MgN2Cl2 in C2/m | r2SCAN+rVV10 | quadrupole coupling size (N): 5.68 MHz | highest NQR line (N): 4.27 MHz | field gradient Vzz (Cl): -2.28 ×10²¹ V/m² | field gradient's asymmetry (Cl): 0.03 | quadrupole coupling size (Cl): 4.50 MHz | highest NQR line (Cl): 2.25 MHz
MoNiB in Pnma | r²SCAN | quadrupole coupling size (Ni): 9.91 MHz | highest NQR line (Ni): 5.06 MHz | field gradient Vzz (B): 0.31 ×10²¹ V/m² | field gradient's asymmetry (B): 0.46 | quadrupole coupling size (B): 0.304 MHz | highest NQR line (B): 0.157 MHz